monoclinic CrFeIr2 in P2/m, 2 + 2 superlattice; DFT-PBEsol; mean Cr–neighbor distance (12 nearest neighbors) 2.592 angstrom; mean Fe–neighbor distance (12 nearest neighbors) 2.596 angstrom